WMoO6 (space group P4/n), +2.4% biaxial strain in the (001) plane by DFT (PBEsol) → mean in-plane normal stress in the tension-positive convention 2.418 GPa
WMoSeTe3 (space group P3m1), -2.25% biaxial strain in the (0001) plane by rev-vdW-DF2 → mean in-plane normal stress in the tension-positive convention -4.094 GPa
Cd3B2Sn3C2 (space group P-6m2), +1.6% biaxial strain in the (0001) plane, other dimensions held by DFT (PBE) → mean in-plane normal stress in the tension-positive convention 3.066 GPa
zinc monoxide (ZnO) (space group P4/mmm), -2.4% biaxial strain in the (001) plane by DFT-LDA (remark: doubtful) → mean in-plane normal stress in the tension-positive convention -16.92 GPa
CdZnW2O8 (space group P2), +3% biaxial strain in the (100) plane by DFT (PBEsol) → mean in-plane normal stress in the tension-positive convention 5.872 GPa
W2RhCo5 (space group Amm2), +3% biaxial strain in the (100) plane by PET-OMat-S (machine-learned potential) → mean in-plane normal stress in the tension-positive convention 13.59 GPa
In3GaO6 (space group R3), -2% biaxial strain in the (0001) plane by DFT (PBEsol) → mean in-plane normal stress in the tension-positive convention -7.151 GPa
Ba2AgSb (space group Fm-3m), +3% biaxial strain in the (001) plane by DFT (PBEsol) → mean in-plane normal stress in the tension-positive convention 1.913 GPa
manganese metastannate (MnSnO3) (space group R3c), +2% biaxial strain in the (0001) plane, other dimensions held by DFT (PBEsol) → mean in-plane normal stress in the tension-positive convention 7.970 GPa
silicon(IV) oxide (SiO2) (space group C2), +2% biaxial strain in the (001) plane by DFT (PBE) → mean in-plane normal stress in the tension-positive convention 2.417 GPa
Cu3In2AlO6 (space group C2/m), +3% biaxial strain in the (010) plane by DFT (PBEsol) → mean in-plane normal stress in the tension-positive convention 9.372 GPa
Au2In6Sn (space group P-3m1), +1.2% biaxial strain in the (0001) plane by DFT (PBEsol) → mean in-plane normal stress in the tension-positive convention 1.149 GPa
TaWCo6 (space group P-6m2), -2% biaxial strain in the (10-10) plane by DFT (PBE) → mean in-plane normal stress in the tension-positive convention -10.14 GPa
Cd2SSe (space group P-4m2), +4.5% biaxial strain in the (001) plane, other dimensions held by DFT (PBEsol) → mean in-plane normal stress in the tension-positive convention 4.416 GPa
HfTa2Nb2N5 (space group I4mm), +1.5% biaxial strain in the (001) plane by DFT (PBE) → mean in-plane normal stress in the tension-positive convention 10.09 GPa
In2GaAlO6 (space group R3), +2.4% biaxial strain in the (0001) plane, other dimensions held by DFT (PBEsol) → mean in-plane normal stress in the tension-positive convention 10.85 GPa
Zn3TlPAs2 (space group P-6m2), +0.5% biaxial strain in the (0001) plane by DFT (PBEsol) (remark: doubtful) → mean in-plane normal stress in the tension-positive convention 0.524 GPa
KGdIr2Se6 (space group P4/mmm), +1.2% biaxial strain in the (001) plane by PET-OMat-S (machine-learned potential) → mean in-plane normal stress in the tension-positive convention 1.119 GPa
Ge2Ga2Te5 (space group P-3m1), +1.6% biaxial strain in the (0001) plane by rev-vdW-DF2 → mean in-plane normal stress in the tension-positive convention 1.124 GPa
zinc germanium dinitride (ZnGeN2) (space group P3m1), +1.6% biaxial strain in the (10-10) plane by revPBE+D3(BJ) → mean in-plane normal stress in the tension-positive convention 4.603 GPa
Ge4ScBi3Te10 (space group Pm), +1.5% biaxial strain in the (001) plane, other dimensions held by DFT (PBEsol) → mean in-plane normal stress in the tension-positive convention 1.559 GPa
PdAuSn8 (space group C222), +1% biaxial strain in the (001) plane by DFT (PBE) → mean in-plane normal stress in the tension-positive convention 0.740 GPa
PbSi5N8 (space group R-3m), +1.5% biaxial strain in the (0001) plane by DFT (PBE) → mean in-plane normal stress in the tension-positive convention 8.485 GPa
GeSiO4 (space group Cc), +1.6% biaxial strain in the (001) plane by rigid-ion Morse (force field) (remark: doubtful) → mean in-plane normal stress in the tension-positive convention 1.754 GPa